{"compound": "indium gallium zinc oxide (ZnInGaO₄)", "space_group": "R3m, no. 160", "system": "vanadium substitutional on Zn, orientationally averaged, ordered configuration, 1×10²⁰ cm⁻³ defects in the +3 charge state, without scattering by free carriers", "method": "r2SCAN + T-matrix and Boltzmann transport", "remark": "this method missed its lab check on dopants that give free carriers; the defect's scattering is probably a little low; the real, disordered material conducts heat much less well; probably a little high, from the phonon mesh", "lattice thermal conductivity reduction at 300 K [%]": 31, "increase in inverse thermal conductivity at 300 K [m K/kW]": 18}